Simulation summary

When a surface Al atom (bonded to 5 O; 1.8 Å below the surface's top heavy atom; one of 5 alike) of hydroxylated (1-102)-oriented α-Al2O3 slab with 4.1 singly coordinated and 4.1 bridging OH groups per nm² is calculated with PBEsol ΔSCF on r²SCAN+rVV10 geometries (remark: its calibration, in a metal, may not carry over), the core-level Al 2p3/2 binding energy (from the vacuum level, calibrated to one measured line) is 79.16 eV.

When polar orthorhombic HfO2 (space group Pca2_1) with 3.12% of the cations replaced by La and 1.56% of the anions replaced by F (stress-free, one Hf31LaO63F SQS, homogeneous ferroelectric reversal along the tetragonal-mediated path) is calculated with DFT (r2SCAN) (remark: not checked against measurements; the tetragonal structure is distorted), the switching barrier is 84.2 meV per formula unit, the energy of the reversed state relative to the start, with the dopants left in place is 7.8 meV per formula unit and the spontaneous polarization (half the charge switched along c) is 50.3 μC/cm².